## Mg₃Cs₃BrCl₈ in Cm, No. 8
revTPSS results
remark: doubtful: it includes the strain energy of another functional's geometry
mixing energy relative to CsMgCl₃ and CsMgBr₃ in the R-3m structure: 1.976 meV atom⁻¹